Calculated properties

Compound	Space group	System	Functional	Remark	Result
bare rutile SnO2(110)	-	F atom (in F5Mo; bonded to Mo; F-Mo 1.82 Å; one of 3 alike) of reacted MoF6 (split into F5Mo (on O and Sn) and F (on Sn)), coverage 0.78 per nm²	r²SCAN ΔSCF on r²SCAN+rVV10 geometries	not checked against measurements; other products may be lower; less sure, as electrons probably drifted into a level that the hole pulls down	E<sub>B</sub>(F 1s) − E<sub>B</sub>(F 1s, F bonded to Mo in MoF<sub>6</sub> gas) -1.21 eV; electronic relaxation part of the fluorine 1s XPS shift, referenced to F attached to Mo in MoF<sub>6</sub> vapour -1.64 eV
reaction N2H4* → 2 NH2* on Ru(0001) precovered with 1.3 chd per nm²	-	1.59 nm² cell, chd: 1,3-cyclohexadiene	rev-vdW-DF2	not checked against measurements; the search may have missed a lower arrangement of the layer	surface reaction energy ΔE, each adsorbate in its own cell -1.77 eV
amorphous In-Ga oxide (In:Ga = 1:5)	-	O atom (bonded to 1 In and 2 Ga; 2.38 Å from the defect) at an O vacancy holding one H (charge +1; as H on metal; the missing O was bonded to 4 Ga; nearest metals Ga at 1.9 Å, Ga at 2.1 Å, Ga at 2.5 Å, Ga at 2.7 Å and Ga at 3.0 Å)	HSE06 on r²SCAN geometries	such values missed their lab check; a learned potential made the glass; the structure isn't a minimum in HSE06; includes a lasting rearrangement of the glass	C_Q (e²qQ/h) of ¹⁷O 4.54 MHz
GaSb (110) surface, otherwise clean	-	reaction Cl* + H* → HCl(g) (recombinative desorption) at two top atoms that face each other across a trough (Ga-Cl and Sb-H), 1.58 nm² cell	r²SCAN+rVV10	this method missed its lab check on barriers	activation energy barrier (E<sub>a</sub>) 0.50 eV; E<sub>b</sub>,rev referenced to the adsorbed products 0.06 eV; effective energy barrier including the desorption step (largest climb from any state to any later state) 0.91 eV
zb-AlN:Sr,Ge with Sr on 8.33% and Ge on 8.33% of cation sites	-	stress-free, one quasi-random Al40Sr4Ge4N48 cell	HSE06 on r²SCAN+rVV10 geometries	not checked against measurements	energy relative to the wurtzite phase 31.4 meV per formula unit
5-atom Co cluster on bare CoSi2(111), ending in a Si-Co-Si trilayer	-	unreacted with the surface	r²SCAN+rVV10	this method missed its lab check; the flat form isn't level	energy change on going from the flat-lying to the heaped or upright form 2.62 eV
bilayer of HfSSe (S-Hf-Se from the bottom) on HfSSe (Se-Hf-S from the bottom) sliding from AcB CaB to AcB AbC stacking	-	sites lettered from the bottom, anions in capitals	LDA	not checked against measurements	Frenkel-Kontorova shear soliton energy 0.603 eV/nm; E<sub>DW</sub> (tensile wall, FK model) 0.949 eV/nm; tensile soliton width (Frenkel-Kontorova model) 7.74 nm
the gas-phase dissociative ionization e⁻ + Hf(NMe2)3(O2CH) → Hf(NMe2)3 + O2CH⁺ (rearranged) + 2 e⁻	-	-	B2GP-PLYP-D3(BJ)//ωB97X-D3(BJ)	not checked against measurements	0 K thermochemical limit for the reaction 13.51 eV
an extra N atom in amorphous W36Si14N50	-	in one cell, at the highest saddle of the easiest endless path, with nearby atoms W 1.86, W 1.99, W 2.10, W 2.23 Å away, without zero-point energy	RPBE on rescaled r²SCAN geometries	not checked against measurements; one hop may have a higher saddle; exchange with the host's own atoms wasn't searched, and may be easier; for H in metallic glasses such barriers are mostly above the measured ones; a learned potential made the glass	activation energy for permeation per atom relative to N<sub>2</sub> gas 1.76 eV; E<sub>a</sub>,diff 2.62 eV
bare diamond(100)-(2×1) with unbuckled dimers	-	etch step XeF2(g) → F (on 1 C) + XeF (on 1 C) (XeF2 breaking its Xe-F bond), 1.01 nm² cell	transition-state theory on HSE06-D3(BJ)//r²SCAN+rVV10	not checked against measurements; r2SCAN+rVV10's magnetism here may be an artefact	log base 10 of the number of barrier crossings per second per open site from the gas at 25 °C and 1 Torr 2.9; log base 10 of the number of barrier crossings per second per open site from the gas at 250 °C and 1 Torr 2.8; log base 10 of the number of barrier crossings per second per open site from the gas at 600 °C and 1 Torr 3.0; log10 of the elementary-step rate constant in s⁻¹ from the adsorbed state at T = 25 °C 8.5; log10 of the elementary-step rate constant in s⁻¹ from the adsorbed state at T = 250 °C 10.4; log10 of the elementary-step rate constant in s⁻¹ from the adsorbed state at T = 600 °C 11.4
layered hexagonal Al<sub>0.67</sub>Sc<sub>0.33</sub>N with its layers held flat and P on 4.17% of the anion sites	-	stress-free, one quasi-random Al32Sc16P2N46 cell	LDA	the same calculation in HSE06 missed its lab check	calculated energy band gap (counting any defect levels) 1.33 eV
amorphous SiO2 with 4.1 OH per nm²	-	band of the C-C stretch of CH3 bonded to C (mixed with the N-C stretch of CH2 bonded to C and N; the lower in wavenumber of 2 such; one mode per cell) at the reacting site after the step O-H* + (O)2Hf(NEtMe)2* → (O)3Hf(NEtMe)* + HNEtMe (earlier: Hf(NEtMe)4 binds at O-H and loses NEtMe as HNEtMe, then the grafted group loses NEtMe as HNEtMe to another O-H), 1.5 nm² cell	PBEsol	such values missed their lab check in r2SCAN+rVV10; one small patch, and a learned potential made the glass; the product may have lower forms	harmonic wavenumber 879 cm⁻¹
hexagonal boron nitride	-	antisite N on the B sublattice paired with a H interstitial defect, at the measured lattice, charge -2, spin 1/2, about C1 symmetry, nucleus: N with 3 B at 1.42 to 1.53 Å, 2.49 Å from the atom with the most spin	PBEsol on HSE06 geometries	-	¹⁴N isotropic hyperfine coupling constant 7.11 MHz; ¹⁴N dipolar HFCC A<sub>dip</sub> (A∥ = A<sub>iso</sub> + 2A_dip) 1.11 MHz; C<sub>Q</sub>(¹⁴N) -0.43 MHz; atomic spin population (Voronoi partitioning) 0.019 electrons
fluorinated m-HfO<sub>2</sub>(001) with 7.6 bridging F/nm²	-	F atom (in C4F5; bonded to C, and to Hf of the surface) of reacted hexafluorobutadiene (split into C4F5 (on Hf and O) and F (on Hf)), coverage 0.95 per nm²	r²SCAN+rVV10	one of several forms of this termination; the surface is metastable, as it has a lower form; other products may be lower	internuclear distance of the fluorine-carbon bond 1.40 Å; F(adsorbate)-Hf(surface) bond distance 2.35 Å; vertical position with respect to the top non-H surface atom prior to adsorption 1.0 Å
(2×1)-reconstructed Ge(100) surface with each dimer atom capped by a single H	-	etch step (*Ge)2(*GeH)GeBr + HBr(g) → (*Ge)(*GeH)GeBr2 + *GeH (HBr breaking the Ge-Ge back bond), 1.28 nm² cell	r²SCAN+rVV10	-	zero-point energy difference, product minus isolated reactants 0.05 eV
O_i point defect near the interface of a-Al<sub>2</sub>O<sub>3</sub> on a-InGaZnO<sub>4</sub>	-	0.5 Å into the amorphous InGaZnO4 from interface 2, bonded to 1 O + 1 Zn at charge +2, bonded to 1 Al + 2 In + 1 Zn at charge -2	HSE06	one site in one model; its depth differs with its charge; this method missed its lab check	isotropic hyperfine coupling constant A<sub>iso</sub> of the 17O nucleus with the most spin density, charge state -1 -41.1 MHz
the reaction Al(N(CH3)2)2(Cp)* → Al(N(CH3)2)2* + (Cp)* on Al-terminated Ni2Al3(10-11)	-	-	rev-vdW-DF2	this method missed its lab check	apparent activation energy relative to the gas-phase reactant -2.80 eV
gaseous B2(OH)4	-	name: tetrahydroxydiboron	G0W0@ωB97X-D3(BJ)//ωB97X-D3(BJ)	not checked against measurements	ionization energy of occupied level 11, counted from the highest, degenerate levels grouped 31.7 eV; ionization energy of occupied level 12, counted from the highest, degenerate levels grouped 32.6 eV
an N vacancy near the interface of SiO2 on GaN(1-100)	-	3.3 Å into the GaN from interface 1, at a site bonded to 4 Ga	HSE06	one site in one model; a metastable level; this method missed its lab check	thermodynamic charge-state transition energy (+3/+2) from the valence band top of GaN 0.62 eV; (+3/+2) charge transition level below the CBM of GaN 2.59 eV; Fermi level above the amorphous SiO<sub>2</sub> VBM at which charge states +3 and +2 have equal formation energy 1.51 eV; trap depth below the conduction band of amorphous SiO<sub>2</sub>, +3/+2 transition 5.96 eV; thermodynamic charge-state transition energy (+2/+1) from the valence band top of GaN 0.54 eV; (+2/+1) charge transition level below the CBM of GaN 2.67 eV
monoclinic ZrO2	P21/c	As on O's site, on the O site with 4 Zr neighbours at a mean 2.21 Å, net spin 1 μB at charge +4 and 0 μB at charge +3	DD-r²SCAN	it has rearranged away from the named sites; one charge is never the lowest (negative U)	(4+/3+) level relative to the valence band maximum 2.02 eV; (4+/3+) level's depth below the conduction band minimum 3.99 eV
an interstitial O2 molecule in amorphous Ga-Zn oxide (Ga:Zn = 1:1)	-	at a site beside a void where it rests at charge 0 as a triplet O2 molecule, with O bonded to Zn at 2.33 Å, and O bonded to no metal, Fermi level at the conduction band minimum, against O2 gas	r2SCAN	a learned potential made the glass; not checked against measurements, and a related check on crystals missed; without dispersion; one site in one model	ΔE<sub>f</sub> (charge 0) 0.27 eV; ΔE<sub>f</sub> (charge -1) -0.73 eV
3 H added to a Si vacancy near the interface of a-SiO<sub>2</sub> deposited on a-InGaZnO<sub>4</sub>	-	1.8 Å into the amorphous SiO2 from interface 1	HSE06	one site in one model	net spin magnetic moment in charge state +2 1 μB; peak single-atom spin from Hirshfeld population analysis, on O, in the +2 charge state 0.54 μB
Mn substitutionals on Ti sites at the (101) TB in C54 TiSi<sub>2</sub>	-	1.24 solute atoms per nm², with a the shortest axis and c the longest	PBEsol + Landauer transport	the same calculation in r2SCAN missed its lab check on pure metals' clean boundaries; what a magnetic solute adds depends strongly on the functional; the functionals differ on the solute's moment; may not be converged; its magnetic state is unsure	solute contribution to the specific grain boundary resistance 0.524 fΩ m²; RA product 1.49 fΩ m²; mean electron reflection probability 49.0 %; Landauer G/A 0.3280 ×10¹⁵ S/m²
amorphous In-Zn oxide (In:Zn = 2:1)	-	In atom (with a share of the trapped electrons; neighbours O at 2.15, 2.17, 2.19 and 2.33 Å; nearest metal In at 2.78 Å; 1.99 Å from the defect) at an O vacancy holding one H (charge -1; as H on metal; the missing O was bonded to 2 In and 1 Zn; nearest metals In at 1.4 Å, In at 2.0 Å, Zn at 3.1 Å, Zn at 3.2 Å and In at 3.7 Å)	LAK ΔSCF on r²SCAN geometries	not checked against measurements; a learned potential made the glass; metals trap two of the electrons, and in HSE06 such forms are almost never as stable as charge +1; includes a lasting rearrangement of the glass; without the cell's charged background, about 0.2 eV higher per unit of positive charge	In 3d chemical shift in binding energy, referenced to the average of all In sites in the defect-free film -0.14 eV